Calculations on a surface Zr atom (bonded to 6 O, and to O and C of the adsorbate; 0.9 Å below the adsorbate-free surface's top heavy atom) beside intact adsorbed CO2 on pristine (-111) facet of m-ZrO2 (adsorbed at a surface density of 0.75 × 10¹⁴ per cm²) with PBEsol ΔSCF on r2SCAN+rVV10 geometries (remark: its lab check passed, but had no case like this; its calibration, in a metal, may not carry over; less sure for a transition metal in a compound) yield a core-level Zr 3d5/2 binding energy (from the vacuum level of the adsorbate-free surface, calibrated to one measured line) of 186.65 eV.
With PBEsol ΔSCF on r2SCAN+rVV10 geometries, we obtain for a Zr atom (in C8H24N4Zr; bonded to 4 N, and to 2 F of the surface) of reacted Zr(NMe2)4 (split into C4H12F2N2Zr (with F2 from the slab, with no bond to the surface) and 2 × C2H6N (on Si)) on F-terminated Si(100)-(2×1) (one F per dimer atom) (adsorbed at a surface density of 0.85 × 10¹⁴ per cm²) (remark: its lab check passed, but had no case like this; its calibration, in a metal, may not carry over; other products may be lower; less sure for a transition metal in a compound) a core-level Zr 3d5/2 binding energy (from the vacuum level of the adsorbate-free surface, calibrated to one measured line) of 186.37 eV.